r²SCAN run on an SnS-type monolayer of SnTe, at -2% strain along the zigzag axis with the other axis held, in a form that is relaxed from a start with the two planes slid opposite ways, and the metals close together between the chalcogens, on the polar form's lattice (remark: not checked against measurements) finished: energy referenced to the polar state = 91.20 meV per 4-atom cell
PBEsol run on single-layer SnS-type SnGeTe2 with upper Ge/Te and lower Sn/Te atoms, in a form with no polar shift, on the polar form's lattice (remark: not checked against measurements) finished: energy referenced to the polar state = 26.38 meV per 4-atom cell
r2SCAN+rVV10 run on 1L-GeS in the SnS-type phase, in a form that is relaxed from a start with the two planes slid opposite ways, and the metals close together between the chalcogens, on the polar form's lattice (remark: not checked against measurements) finished: energy referenced to the polar state = 54.77 meV per 4-atom cell
r2SCAN+rVV10 run on an SnS-type monolayer of GeSe, at +4% biaxial strain, in a form that is relaxed from a start with the two planes slid opposite ways, and the metals close together between the chalcogens, on the polar form's lattice (remark: not checked against measurements) finished: energy referenced to the polar state = -42.29 meV per 4-atom cell